We ran PBEsol+DMFT on a sheet of NiSe (R-3m) (3 layers) and found that its largest local d moment surviving at long times in the paramagnet is 0.107 μB, its instantaneous d-shell moment (maximum over sites) is 1.073 μB and its ratio of the quasiparticle effective mass to the band mass is 1.339.